- Ga-Zn-O in the amorphous phase (Ga:Zn at. ratio 1:5), Zn atom (with a share of the trapped electrons; neighbours O at 2.03, 2.04 and 2.13 Å; nearest metal Zn at 2.61 Å; 2.01 Å from the defect) at an O vacancy holding one H (charge -1; as H on metal; the missing O was bonded to 4 Zn; nearest metals Zn at 1.9 Å, Zn at 2.0 Å, Zn at 2.1 Å, Zn at 2.2 Å and Zn at 3.4 Å): LAK on r2SCAN geometries (remark: such values missed their lab check; a learned potential made the glass; it may ionize in a larger cell; metals trap two of the electrons, and in HSE06 such forms are almost never as stable as charge +1) ⁶⁷Zn quadrupolar coupling constant C_Q 17.5 MHz, asymmetry parameter η of the electric field gradient tensor 0.81
- cubic In2O3, Al-for-In substitution paired with a Mg-for-In substitution (Al_In–Mg_In), charge 0, spin 1/2, on the In site with 6 O at a mean 2.18 Å and the In site with 6 O at a mean 2.19 Å, about C1 symmetry, nucleus: In with 6 O at 2.10 to 2.28 Å, 4.67 Å from the atom with the most spin: HSE06 hybrid DFT (remark: a lower, rearranged state exists) NQCC of ¹¹⁵In -179 MHz, η_Q 0.30, net spin within the atom's Voronoi cell 0.001 electrons, s-orbital spin population in the atom's PAW sphere -0.002 electrons, atomic p spin population ρ_p (PAW sphere) 0.001 electrons, d-projected spin magnetization within the atom's PAW sphere 0.003 electrons
- unpassivated (110) face of rutile-structured GeO2, ordered monolayer of the thiol C18H38S (R-SH → RS* + H*, R = octadecyl, H* on a surface anion): BEEF-vdW on rev-vdW-DF2 geometries (remark: not checked against measurements; sensitive to the slab's thickness; a small difference, which magnifies errors) grafting energy per additional molecule between grafting densities of 2.80 and 3.74 nm⁻² (negative = favourable) -1.0 eV
- Ga2O3 with an amorphous structure, O atom (bonded to 3 Ga; 3.06 Å from the defect) at an O vacancy (charge 0; the missing O was bonded to 3 Ga; nearest metals Ga at 1.5 Å, Ga at 1.6 Å, Ga at 2.1 Å, Ga at 3.2 Å and Ga at 3.4 Å): HSE06 on r2SCAN geometries (remark: such values missed their lab check; a learned potential made the glass) ¹⁷O quadrupole coupling C_Q (eQV_zz/h) 6.11 MHz
- pristine (111) facet of Ag, ordered monolayer of the phosphonic acid C11H23O3P (R-PO(OH)2 → RPO3H* + ½ H2, R = undec-10-enyl), 3.97 × 10¹⁴ molecules/cm², 2 per cell: BEEF-vdW on rev-vdW-DF2 geometries (remark: this kind of calculation missed its lab check; such changes were mostly too negative) work-function modification Δϕ due to the coating -0.04 eV
- β-Si3N4(0001) (6.0 OH/nm², 6.0 NH/nm²), ordered monolayer of the silanetriol C12H25F3O3Si (O-H* + R-Si(OH)3 → O-Si(OH)2R* + H2O, R = 12,12,12-trifluorododecyl): BEEF-vdW on rev-vdW-DF2 geometries (remark: not checked against measurements; the silanes aren't cross-linked; the uncoated surface has a lower, rebuilt form; a small difference, which magnifies errors) grafting energy per additional molecule between grafting densities of 2.00 and 4.00 nm⁻² (negative = favourable) -0.2 eV
- a 4-atom Bi cluster on Al(111), lowest form found, unreacted with the surface: r2SCAN+rVV10 (remark: this method missed its lab check) binding energy per atom relative to isolated adatoms (positive = bound) -0.12 eV, adatom detachment energy (one atom, final state an isolated adatom) -0.14 eV, average energy per atom needed to remove all atoms of the cluster from the surface to vacuum as free atoms 2.73 eV, energy required to break up into separate 2- and 2-atom clusters on the surface -0.11 eV
- dissociation of adsorbed AlClF into AlF* and Cl* on Al-terminated NiAl(100): rev-vdW-DF2 Al-Cl separation at the saddle point for the dissociating bond 3.05 Å, ν_imag of the transition state (magnitude, slab frozen) 87 cm-1, total net Bader charge of the adsorbed species in the TS geometry -1.08 e, ΔZPE‡ (forward) -0.01 eV
- C diffusion along the coincidence interface of Cu(111) with bcc Ta(110), matched at 14:10 surface cells, rotated by 10.2°, Ta strained by 3.1% and -2.7%: RPBE (remark: the same calculation in r2SCAN missed its lab check; an idealized interface; may depend on the cell's width; the defect probably lies lower away from the interface) energy change on segregation from the lowest-energy site in bulk Cu (negative if energetically favourable) -3.29 eV
- α-In2Se3-prototype monolayer AlInSSe2 (top to bottom Se-In-S-Al-Se), polar form = the one with the fourfold metal at the bottom, this one polar too but AbBaC-stacked, with the cell kept at the polar form's: DFT (PBEsol) (remark: not checked against measurements) energy relative to the polar form 3.31 meV per 5-atom cell
- C-type Y2O3, Ca-for-Y substitution paired with a Ge-for-Y substitution (Ca_Y–Ge_Y), charge +2, spin 1, on the Y site with 6 O at a mean 2.28 Å and the Y site with 6 O at a mean 2.28 Å, about C1 symmetry, nucleus: Ca with 6 O at 2.30 to 2.68 Å, part of the defect, 2.38 Å from the atom with the most spin: PBEsol on HSE06 geometries calcium-43 NQCC -4.40 MHz, net spin within the atom's Voronoi cell -0.004 electrons
- In-Ga-O in the amorphous phase (In:Ga at. ratio 2:1), O atom (bonded to 2 In and 2 Ga at 1.84 to 2.52 Å), quenched, defect-free, sample ID 8: HSE06 on r2SCAN geometries (remark: such values missed their lab check; a learned potential made the glass) ¹⁷O quadrupole coupling C_Q (eQV_zz/h) -4.02 MHz
- In-Zn-O in the amorphous phase (In:Zn at. ratio 1:2), O atom (bonded to 1 In and 3 Zn; 3.23 Å from the defect) at an O vacancy (charge +2; the missing O was bonded to 1 In and 3 Zn; nearest metals Zn at 1.9 Å, Zn at 2.3 Å, In at 2.3 Å, Zn at 2.6 Å and Zn at 2.9 Å): HSE06 on r2SCAN geometries (remark: such values missed their lab check; a learned potential made the glass) ¹⁷O quadrupole coupling C_Q (eQV_zz/h) 3.63 MHz
- gas-phase formation of W(CH3)3(OH)3 and CH4 from W(CH3)4(OH)2 and H2O by protonolysis: r2SCAN-D4//ωB97X-D3(BJ) (remark: the same calculation in ωB97M-V missed its lab check on activation energies) activation enthalpy at 298 K relative to the separated reactants on the singlet surface 40.0 kJ/mol
- α-Al2O3 (R-3c), C on Al's site next to Mg on Al's site, charge +2, spin 1, about C1 symmetry, nucleus: O with 3 Al at 1.79 to 1.87 Å, 2.55 Å from the atom with the most spin: r2SCAN on HSE06 geometries eQV_zz/h at the ¹⁷O nucleus 3.25 MHz, net spin within the atom's Voronoi cell 0.093 electrons
- A-La2O3, Y-for-La substitution paired with H in an interstitial position (Y_La–H_i), in the q = +1 charge state: r2SCAN meta-GGA (remark: such values missed their lab check, which had only other elements) La 3d binding energy shift from the defect-free crystal in the initial-state approximation, for one atom 3.3 Å from the defect centre (lower value of 2 site types at this distance) 0.07 eV, initial-state ΔE_B(La 3d) w.r.t. perfect crystal (one atom at r = 3.3 Å from defect center, higher-valued of 2 site types at this r) 0.17 eV, La 3d XPS binding energy shift from the pristine host (initial-state approximation, one atom 3.4 Å away from the defect center) 0.13 eV, La 3d XPS binding energy shift from the pristine host (initial-state approximation, one atom 3.5 Å away from the defect center) 0.13 eV, La 3d XPS binding energy shift from the pristine host (initial-state approximation, one atom 3.7 Å away from the defect center) 0.33 eV, La 3d XPS binding energy shift from the pristine host (initial-state approximation, one atom 4.1 Å away from the defect center) 0.17 eV
- W (No. 229), Re randomly substituted for W, 6.0 defects per 100 lattice sites: DFT (PBEsol) crystal density 19.7 g cm⁻³, volume change relative to the perfect crystal with the same number of lattice sites (uncertainty at least 0.5 percentage points) -0.4 %
- single PtSe2 sheet placed on a single polar sheet of CuBiP2Se6, polar layer strained into a √3×√3 on 1×1 coincidence cell at 30° rotation, with both its copper side and its dipole facing PtSe2: optB86b-vdW (remark: not checked against measurements) VBM relative to the vacuum level above -5.621 eV, conduction band edge E_c relative to the vacuum level on the upper side -4.524 eV
- gas-phase formation of Si(NH2)4 and HBr from SiBr(NH2)3 and NH3 by protonolysis: transition-state theory with Eckart tunneling on CCSD(T)//ωB97X-D3(BJ) (remark: the same calculation in ωB97M-V missed its lab check on rates; its basis overbinds saddles with such heavy atoms, so the barrier is probably too low) log₁₀[k_∞(100 °C)/(cm³ molec⁻¹ s⁻¹)] -21.9, log₁₀[k_∞(200 °C)/(cm³ molec⁻¹ s⁻¹)] -20.2, log₁₀[k_∞(300 °C)/(cm³ molec⁻¹ s⁻¹)] -19.1, log₁₀[k_∞(400 °C)/(cm³ molec⁻¹ s⁻¹)] -18.3
- the transition state of the gas-phase silylation Rh(MeCp)(chd) + SiH4 → Rh(SiH3)(chd) + MeCpH, singlet path; MeCpH: 1-methylcyclopentadiene, chd: 1,3-cyclohexadiene: ωB97X-D3(BJ) imaginary frequency magnitude 871 cm-1, Rh–H distance for the extra bond between the two reactants 1.64 Å, MBO(Rh–H) for the additional bond between reactants 1 and 2 0.48, Hirshfeld fragment charge (first reactant) 0.14 e
- wurtzite ZnO(0001) capacitor with shorted WSi2(110) electrodes, 8 cation planes, WSi2 (tetragonal) pseudomorphically strained to the film, idealized sharp single-domain stack: PBEsol with a finer k-mesh on r2SCAN+rVV10 geometries (remark: the same calculation in r2SCAN+rVV10 missed its lab check; the electrode is strained by up to 5.8%; carriers spilled into the film in r2SCAN+rVV10, so barriers and fields reflect a pinned band edge, not the interface; includes any change in the interface's bonding) n-type SBH difference between polarization states (away from minus toward the electrode) -0.91 eV
- amorphous Ga-Zn oxide (Ga:Zn = 1:2), Ga atom (bonded to 4 O; 3.73 Å from the defect) at interstitial H (charge +1; as a hydroxyl; nearest metals Ga at 2.5 Å, Zn at 2.6 Å, Zn at 2.7 Å, Ga at 2.8 Å and Zn at 3.0 Å): HSE06 on r2SCAN geometries (remark: such values missed their lab check; a learned potential made the glass; includes a lasting rearrangement of the glass) ⁷¹Ga NMR quadrupolar coupling parameter C_Q -10.0 MHz
- Ca2Pt2Cd (Immm): LAK (remark: not checked against measurements) total Fermi surface area, summed over both spins 20.8 Å⁻², average carrier speed at the Fermi level 7.75 ×10⁵ m/s, DOS at E_F 0.396 states/(eV atom)
- rhombohedral LaAlO3 (R-3c), vanadium (V, which isn't a vacancy) on Al's site, in its lowest form at each charge: HSE06 hybrid DFT (remark: rough, as the host's stress is far from linear; not checked against measurements) pressure derivative of the (+1/0) level position above the valence-band maximum 19 meV/GPa, shift per unit pressure of the (+1/0) trap depth measured from the conduction band edge, E_C − E_T -28 meV/GPa
- gas-phase reaction CF2C(OH)CHC(CF3)OH → CF2C(O)CHC(CF3)OH + H: a collision-limit estimate on ωB97M(2)//PBE0-D3(BJ) with Lindemann falloff (remark: not checked against measurements) log k upper limit (base 10, k in s⁻¹) at 300 °C and 100 Pa N2 -10.7
- 4H-SiC (0001) bearing a single OH on each uppermost Si atom, ordered monolayer of the silanetriol C6H3F5O3Si (O-H* + R-Si(OH)3 → O-Si(OH)2R* + H2O, R = pentafluorophenyl), 4.07 × 10¹⁴ molecules/cm², 2 per cell: r2SCAN+rVV10 on rev-vdW-DF2 geometries (remark: not checked against measurements; on the hexagonally stacked one of this polytype's two terraces; the silanes aren't cross-linked) reaction energy per molecule relative to the uncoated surface and gas-phase molecules (negative = favorable) -0.07 eV
- F⁻-induced Si–N bond scission in SiF3-NHSiH3 (a cluster representing silicon nitride) in water, plus 4 explicit H2O, etchant conc. 1 M, proceeding associatively on a path other than the lowest found: LC-ωPBE-D3(BJ)/SMD//B3LYP-D4 (remark: this method missed its lab check; ωB97M-V's Si-N barriers are far below those from measured etch rates) Δ‡G at 25 °C (greatest increase from the reactants or any preceding local minimum) 42.2 kJ/mol
- H-terminated Si(111) (one H per surface Si atom), etch step (*Si)SiI3 + HI(g) → *SiH + SiI4(g) (HI breaking the last Si-Si back bond; once the site has reacted with 2 HI), in-plane cell area of 1.15 nm²: HSE06-D3(BJ)//r2SCAN+rVV10 with a ωB97M-V cluster correction (remark: not checked against measurements; a better way to the gas may need less; may include the relief of strain in an etched pit; other bonds change too; the product probably lies well above its usual form) desorption energy of the gas-phase product 0.75 eV
- rhombohedral BaTiO3, W-for-Ti substitution (W_Ti): r2SCAN meta-GGA Bader charge of the W atom in charge state +2 3.10 e
- wurtzite AlN with 16.7% Zn and 16.7% Zr on the cation sublattice, (0001)-oriented film at -3% biaxial strain, single Al32Zn8Zr8N48 special quasirandom structure, lowest unconstrained polarization-switching path found for 48 formula units: r2SCAN+rVV10 V‡ per cation site 22.40 Å^3, axial ratio c/a at the transition state 1.697, calculated band gap (at the transition state) 2.5 eV
- wurtzite Zn0.67Mg0.33O doped with Ga (4.17% of cation sites), charge-compensated by cation vacancies (2.08% of cation sites), relaxed lattice parameters and positions (zero stress), one Zn29Mg16Ga2O48 SQS, no configurational averaging: HSE06 hybrid DFT (remark: not checked against measurements) a-axis lattice constant 3.257 Å, unit-cell dimension along the c axis 5.176 Å
- HBr adsorbed on the Si-terminated HfSi(210) surface (b < c < a): detailed balance with unit sticking on optB88-vdW//rev-vdW-DF2 (remark: the same calculation in rev-vdW-DF2 missed its lab check on binding energies) log10(k_des/s⁻¹) at 200 °C 8.6, log10(k_des/s⁻¹) at 300 °C 9.6, log10(k_des/s⁻¹) at 400 °C 10.3